| formula | symmetry | system | method | remark | substitution energy [eV] |
|---|---|---|---|---|---|
| W2SSe3 | P3m1 | Nb dopant on a W site (Nb_{W}) (next to 3 S and 3 Se), sublattice concentration 1/8 | DFT (LDA) | doubtful: it includes the strain energy of another functional's geometry | -0.91 |
| Hf3CN2 | P2/m | H dopant on a N site (H_{N}) (site 1 of 3), sublattice concentration 1/8 | rSCAN | doubtful: it includes the strain energy of another functional's geometry | 3.19 |